First-principles data

Formula & Space group & System & Method & Remark & Energy relative to the state initialized with parallel spins [meV per Co atom] \\
\hline
Ir5Co & Amm2 & spins up-up-down-down & LDA (VWN) & doubtful & 2.762 \\
Al$_4$Ir$_3$Co$_2$ & #47 & uud state & LDA & doubtful & 39.57 \\